Computed values

Formula	Case	Theory	Remark	Result
Ga dangling bond with As, As, O back bonds plus an extra S, near the interface of Al<sub>2</sub>O<sub>3</sub> and cation-terminated In<sub>0.5</sub>Ga<sub>0.5</sub>As(001)	0.4 Å into the In0.5Ga0.5As from interface 1, the upper cation-terminated (001) face of In0.5Ga0.5As against Al2O3	hybrid DFT (HSE06)	one site in one model; the passivant also bonds to other atoms; this method missed its lab check	isotropic S-33 hyperfine coupling constant of the atom with the largest spin density, charge state 0 46.0 MHz
N dangling bond (backed by two Si) with S in place of the N near the interface of Si<sub>2</sub>N<sub>2</sub>O on Si(001)	0.4 Å into the amorphous Si2N2O from interface 1	hybrid DFT (HSE06)	one site in one model; its depth differs with its charge; this method missed its lab check	isotropic S-33 hyperfine coupling constant of the atom with the largest spin density, charge state +1 12.8 MHz